Calculated properties

According to PBEsol, Nb₄VSn₂ [R3̄m, no. 166] has a lowest optical phonon at the zone centre (negative if imaginary) of 104.1 cm⁻¹.
According to MACE-MPA-0 (machine-learned potential), MnMoP₂ [P6₃/mmc, no. 194] has a lowest optical phonon at the zone centre (negative if imaginary) of 117.0 cm⁻¹.
According to PBEsol, Rh₆Al₂B [Fm3̄m, no. 225] has a lowest optical phonon at the zone centre (negative if imaginary) of 26.00 cm⁻¹.
According to SevenNet-0 (machine-learned potential), Rh₄Co [I4/m, no. 87] has a lowest optical phonon at the zone centre (negative if imaginary) of 123.7 cm⁻¹.
At the PBEsol level, CaPtAl2 [R3m] shows a lowest optical phonon at the zone centre (negative if imaginary) of 129.9 cm⁻¹.
At the EAM (force field) level, Zr₈Au [I4/mmm, no. 139] shows a lowest optical phonon at the zone centre (negative if imaginary) of 72.98 cm⁻¹.
At the PBEsol level, Ti3Ru2Pt [P4/mmm] shows a lowest optical phonon at the zone centre (negative if imaginary) of 87.01 cm⁻¹.
At the MACE-MPA-0 (machine-learned potential) level, Zr₃MoRu₂Si₃ [Amm2, no. 38] shows a lowest optical phonon at the zone centre (negative if imaginary) of 108.7 cm⁻¹.
At the PET-OMat-S (machine-learned potential) level, LaScNi₂Ga₂ [P3̄m1, no. 164] shows a lowest optical phonon at the zone centre (negative if imaginary) of 73.24 cm⁻¹.
At the SevenNet-0 (machine-learned potential) level, strontium tellurate (SrTeO₄) [C2/c, no. 15] shows a lowest optical phonon at the zone centre (negative if imaginary) of 64.51 cm⁻¹.
At the MACE-MPA-0 (machine-learned potential) level, Ti₂Ni₂Ga [P4/mbm, no. 127] shows a lowest optical phonon at the zone centre (negative if imaginary) of 101.5 cm⁻¹.
According to r2SCAN, Co₄Pt₃Ni [Immm, no. 71] has a lowest optical phonon at the zone centre (negative if imaginary) of 91.27 cm⁻¹.
At the r2SCAN level, FeCoNi [Pnma] shows a lowest optical phonon at the zone centre (negative if imaginary) of -134.1 cm⁻¹.
At the PBEsol level, LaYGeSe [R3m, no. 160] shows a lowest optical phonon at the zone centre (negative if imaginary) of 111.9 cm⁻¹.
According to PBEsol, Ca₆Mg₂O [Fm3̄m, no. 225] has a lowest optical phonon at the zone centre (negative if imaginary) of 42.61 cm⁻¹.
According to PBEsol, YScAs [P4/nmm, no. 129] has a lowest optical phonon at the zone centre (negative if imaginary) of 108.4 cm⁻¹.